Computed values

formula & symmetry & case & theory & remark & defect formation energy [eV] \\
\hline
CaYZn$_4$ intermetallic & Immm, #71 & neutral calcium vacancy, 24 atoms per supercell, pure elements as reference & GAM & doubtful: it includes the strain energy of another functional's geometry & 2.14 \\
trigonal BaSi2 & P-3m1 & neutral Ba vacancy, 27-atom cell, Ba-rich & r2SCAN meta-GGA & - & 2.61 \\
Ca$_5$Ga$_2$Al intermetallic & Fmmm, #69 & neutral calcium vacancy (14-fold site), 32 atoms per supercell, pure elements as reference & HSE06 hybrid DFT & doubtful: it includes the strain energy of another functional's geometry & 1.43 \\
Li$_4$Mg$_2$SiGe & Cmm2, #35 & neutral magnesium vacancy (site 3 of 3), 32 atoms per supercell, pure elements as reference & r2SCAN meta-GGA & doubtful & 0.39 \\